First-principles data

Formula; Space group; Functional; Computed band gap [eV]
LaNiAs; P-6m2; HSE06; 0.0
CaCo2(PO4)2; C2/c; HSE06; 4.4
Ga4GeSb2Te; I-42m; HSE06; 0.9
Li5OsO6; C2/m; HSE06; 1.4